At the r²SCAN level, a Zn atom (bonded to 4 O; to 5 O without the defect; 3.73 Å from the defect) at interstitial H (charge -1; as H on metal; nearest metals Zn at 1.7 Å, In at 1.8 Å, Zn at 2.8 Å, In at 2.8 Å and Ga at 2.9 Å) in amorphous InGaZnO4 (remark: such values missed their lab check; a learned potential made the glass; usually not the lowest form at this charge; the sign means little, as η is near 1) shows a ⁶⁷Zn quadrupolar coupling constant C_Q of -28.7 MHz and an electric field gradient asymmetry parameter of 0.90.